First-principles data

Q: What does PBEsol ΔSCF on r²SCAN geometries give for a vacancy of Ga next to a vacancy of N in wurtzite GaN (P63mc) (charge 0, atom: N with 3 Ga at 1.85 to 1.86 Å, 2.1 Å from the defect) (remark: such values missed their lab check)?
A: The N 1s BE shift vs. pristine crystal is -1.50 eV.